First-principles data

With PBE0-D3(BJ)//ωB97X-D3(BJ), we obtain for the gas-phase addition WOCl4 + H2S → W(OH)(SH)Cl4 (remark: not checked against measurements) a reaction enthalpy at 298 K of 39.1 kJ/mol.
With harmonic transition-state theory on r2SCAN+rVV10//rev-vdW-DF2, we obtain for Al(CH₃)₃Cl* → Al(CH₃)₃* + Cl* on Ru(0001) (remark: the same calculation in rev-vdW-DF2 missed its lab check on barriers; a bond is so stretched that an adsorbate may be little more than its pieces; only an estimate, as no saddle converged) a log10 of the forward rate constant in s⁻¹ (200 °C) of 10.1, a log10 of the forward rate constant in s⁻¹ (300 °C) of 10.6 and a log10 of the forward rate constant in s⁻¹ (400 °C) of 11.0.
With ωB97M-V/SMD//B3LYP-D4 with no outer waters, we obtain for [Ba(OH)₂(H₂O)₆] dissolved in water (distorted square antiprismatic, singlet) a HOMO energy of -10.006 eV, a LUMO energy (may be a diffuse state) of 0.360 eV, a continuum solvation energy of -170.5 kJ/mol and a dipole moment of 13.13 D.
Calculations on an N atom (in C4H12NSi; bonded to 2 C and Si; accepting an H bond from O) of the adsorbed product of the step O-H* + SiH2(NEt2)2 → O-SiH2(NEt2)* + HNEt2 on Ge(100)-(2×1), with one OH and one H on each dimer, and every OH on the same side of the row (coverage 0.78 per nm²) with r2SCAN ΔSCF on r2SCAN+rVV10 geometries (remark: not checked against measurements; the product may have lower forms) yield a core-level N 1s binding-energy shift (relative to N bonded to 2 C and Si in gaseous SiH2(NEt2)2) of -0.27 eV, an initial-state part of the N 1s shift (relative to N bonded to 2 C and Si in gaseous SiH2(NEt2)2) of 0.96 eV and a final-state (screening) part of the N 1s shift (relative to N bonded to 2 C and Si in gaseous SiH2(NEt2)2) of -1.23 eV.
With RPBE, we obtain for CoFe [Pm-3m] (in tension along [110], other stresses relaxed) (remark: not checked against measurements; in PBEsol an instability sets in before the peak) an engineering tensile strain at the peak stress of 27.5 %.
With r2SCAN with half a core hole, we obtain for an O atom (neighbours Ga at 1.93 Å (which has 4 O), Zn at 2.01 Å (4 O), In at 2.18 Å (6 O), In at 2.20 Å (6 O)) in a-InGaZnO (In:Ga:Zn = 1:3:2) (pristine structure from quench run 8, 1 eV line broadening, absolute energy scale set by the measured peak of ZnO) (remark: such values missed their lab check; a learned potential made the glass) an onset of the O K-edge absorption (where the cross-section reaches 0.25 Mb) of 532.32 eV, a centroid of the O K-edge absorption (over 528 to 548 eV) of 538.84 eV, a peak energy of the O K-edge absorption (1st of 3 peaks) of 534.4 eV, a peak energy of the O K-edge absorption (2nd of 3 peaks) of 536.4 eV and a peak energy of the O K-edge absorption (3rd of 3 peaks) of 538.5 eV.
Calculations on SrZrO₃ perovskite with 2 In on Zr sites and 1 oxygen vacancy per 8 f.u. (most stable of the arrangements considered, mechanically free, symmetry Pm) with r2SCAN+rVV10 (remark: not checked against measurements) yield a largest displacement of O from its ideal site of 0.60 Å.
Calculations on an O atom (bonded to 3 In and 1 Zn; 3.27 Å from the defect) at interstitial H (charge -1; as a hydroxyl; nearest metals Zn at 2.3 Å, Zn at 2.5 Å, In at 2.6 Å, In at 2.6 Å and In at 2.8 Å) in a-In-Zn-O (cation ratio In:Zn = 1:2) with r²SCAN (remark: such values missed their lab check; a learned potential made the glass; it may ionize in a larger cell; metals trap two of the electrons, and in HSE06 such forms are almost never as stable as charge +1; includes a lasting rearrangement of the glass) yield a quadrupole coupling C_Q of ¹⁷O of -0.74 MHz and a field-gradient asymmetry η of 0.84.
Calculations on subsurface B_i in Mo(100) (energetically most favourable site 2.15–4.3 Å into the slab, at 1.3 B atoms per square nanometre) with rev-vdW-DF2 yield a largest displacement of a host atom of 0.56 Å and a strain energy of the host lattice of 1.79 eV.
Calculations on the reaction Rh(C2H4)2(Cp)* → Rh(C2H4)2* + (Cp)* on Rh(111) precovered with 10.2 O per nm² (slab cell with a surface area of 1.57 nm²) with RPBE//rev-vdW-DF2 (remark: includes a transfer of charge that depends on the cell, and is probably overstated; the barrier may be too high, as the path starts above the reactants' lowest state; DFT didn't follow the whole path; the reactant is unbound in this method, so this means little) yield an activation barrier from the adsorbed reactant of 1.59 eV.
Calculations on La/H co-substituted polar orthorhombic ZrO₂, La at 6.25% of the cation sublattice and H at 3.12% of the anion sublattice (stress-free, single Zr₃₀La₂O₆₂H₂ special quasirandom structure, collective polarization reversal through the nonpolar tetragonal intermediate) with r2SCAN+rVV10 (remark: not checked against measurements) yield a switching barrier of 51.9 meV per formula unit, an energy of the reversed state relative to the start, with the dopants left in place of 36.5 meV per formula unit and a spontaneous polarization (half the charge switched along c) of 47.5 μC/cm².
With r2SCAN+rVV10, we obtain for the etch step *Al + *NH2 + HCl(g) + H2O(g) → *Al-Cl + H2O(g) + NH3(g) (HCl turning NH2 into NH3, with H2O as the proton's relay) on AlN(10-10), with one NH2 on each top Al and one H on each top N (0.93 nm² cell) a length of the new Al-Cl bond in the product of 2.18 Å.
With optB88-vdW//rev-vdW-DF2, we obtain for SiH₂Br₂* → SiHBr₂* + H* on Si-terminated HfSi(210) (b < c < a) (remark: the same calculation in rev-vdW-DF2 missed its lab check; it probably has a faster way to split) an activation barrier from the adsorbed reactant of 0.48 eV and an energy of the transition state relative to the gas-phase reactant of -1.52 eV.
With HSE06 on r2SCAN geometries, we obtain for β-Ga₂O₃:Re (C2/m) with [Re] = 3.2×10²¹ cm⁻³ (8.33% of the Ga sites) (ordered array of neutral impurities, 6 nearest-neighbor O, pure host's r2SCAN lattice, spin-orbit coupling neglected) (remark: not checked against measurements) a share of the conduction band edge on Re of 8.2 % and a spin splitting of the conduction band edge (minority minus majority) of 0.075 eV.
With PBEsol on HSE06 geometries, we obtain for a complex of a silicon-for-aluminum substitution and a hydrogen interstitial defect in theta-Al₂O₃ (charge +1, spin 1/2, on the Al site with 4 O at a mean 1.77 Å, about C1 symmetry, nucleus: O with 1 Si at 1.66 Å and 2 Al at 1.81 to 1.91 Å, 2.47 Å from the atom with the most spin) (remark: this charge is never the stable one) an isotropic ¹⁷O hyperfine coupling a of -41.4 MHz, an axial ¹⁷O hyperfine coupling b (A∥ = a + 2b) of -8.52 MHz, a quadrupole coupling eQVzz/h of ¹⁷O of 4.40 MHz and a net spin on the atom (in its Voronoi cell) of 0.054 electrons.
Calculations on osmium diffusion via vacancies in cubic Ta [Im3̄m, No. 229] (on the Ta sublattice, in a pair with one Ta vacancy) with r²SCAN yield a Bader charge of Os (at the transition state) of -1.59 e, a magnetic moment of Os (at the transition state) of 0 μB, a relaxation volume (at the transition state) of -11.2 Å³ and a shortest Os-Ta distance (at the transition state) of 2.72 Å.